Formula	System	Functional	Remark	Result
ligand transfer from Al(CH₃CH(CH₂)CH₃)3I* to TiI₃* giving Al(CH₃CH(CH₂)CH₃)2I* and Ti(CH₃CH(CH₂)CH₃)I3* on Al-terminated Al₃Ti(110)	-	rev-vdW-DF2	this method puts whole depositions too far uphill	ΔE_rxn (species adsorbed separately) -0.28 eV
the reaction BN(CH3)2* → N(CH3)2* + B* on Mo(111)	-	rev-vdW-DF2	not checked against measurements	ΔE_rxn (species adsorbed separately) 0.27 eV
CH₂NH* → CHNH* + H* on Al/Sc-terminated Al₃Sc(111)	-	optB88-vdW//rev-vdW-DF2	not checked against measurements	ΔE_rxn (species adsorbed separately) 0.12 eV
otherwise unpassivated Si(001)-(2×1) with Ge in the topmost layer	reaction Si2H5* → SiH2* + SiH3* (decomposition of an adsorbed fragment; the group's SiH3 moves to a surface Ge atom that is three or more bonds from its site, and its Si atom bonds to a surface Ge atom that is two bonds from its site) at the two atoms of one dimer (Ge-Si2H5 and Ge-H), 2.36 nm² cell	rev-vdW-DF2//r2SCAN+rVV10	not checked against measurements; a state with two lone dangling bonds may have a lower, spin-polarized form	ΔrE 0.47 eV
non-crystalline Hf₂Si₂O₅N₂	reaction Si-N + HF → Si-F + H-N of one molecule with one Si-N bond, at one 1.68 Å bond picked as typical, with the attacked Si bonded to 3 O and 1 N, and the leaving N to 2 Si and 1 Hf at angles of 117° and 121° to the bond	rev-vdW-DF2 on r2SCAN+rVV10 geometries	the same calculation in r2SCAN+rVV10 missed its lab check on reaction energies; a learned potential made the glass; other bonds change too; the search is unsure in glasses with a metal; the molecule splits at another bond first	reaction energy ΔE referenced to the isolated molecule and the bare glass, negative if favorable -0.36 eV
SiHI₂* → SiI₂* + H* on Co/Si-terminated CoSi(100)	-	optB88-vdW//rev-vdW-DF2	not checked against measurements	ΔE_rxn (species adsorbed separately) -0.08 eV
SiH₃* dissociation to SiH₂* + H* at the (0001) surface of ruthenium	-	optB88-vdW//rev-vdW-DF2	not checked against measurements	ΔE_rxn (species adsorbed separately) -0.13 eV
bare WC(0001), ending in W	reaction Ru(EtCp)2 → C14H17Ru* + H* (by C-H scission; Ru(EtCp)2 = bis(ethylcyclopentadienyl)ruthenium) at a full inhibitor layer of aniline (bound by aniline → C6H6N* + ½ H2; 3.4 per nm²), 0.88 nm² cell	rev-vdW-DF2//r2SCAN+rVV10	not checked against measurements; other bonds change too	energy change of reaction from isolated reactants to adsorbed products 0.13 eV
loss of one H from AlH₂(N(CH₃)₃)* to form AlH(N(CH₃)₃)* and H* on copper (111)	-	r2SCAN+rVV10//rev-vdW-DF2	this method puts whole depositions too far uphill	ΔE_rxn (species adsorbed separately) -0.03 eV
amorphous Si3N4 with 4.3 NH2 and 4.3 NH per nm²	reaction [C5H7O2]* + Ru(cymene)(chd) → [C5H7O2]Ru(cymene)* + chd (Ru(cymene)(chd) = (1,3-cyclohexadiene)(p-cymene)ruthenium) at a full inhibitor layer of acetylacetone (enol) (bound by Hacac + NH2* → C5H7O2* + NH3; 3.4 per nm²), less one molecule per cell,, 1.16 nm² cell	HSE06-D3(BJ)//r2SCAN+rVV10	not checked against measurements; a spectator ligand has slipped on or left its metal; its edge-sharing tetrahedra may be unusually reactive; one patch of a glass that a learned potential made; the slab has a lower form	reaction energy from the separated reactants to the separated products 2.26 eV
ZnF* → Zn* + F* on W(110)	-	RPBE//rev-vdW-DF2	this method puts whole depositions too far uphill	ΔE_rxn (species adsorbed separately) -0.20 eV
COOH_ads → CO₂_ads + H_ads on silicon-terminated tetragonal MoSi₂(112)	-	rev-vdW-DF2	not checked against measurements	ΔE_rxn (species adsorbed separately) -0.84 eV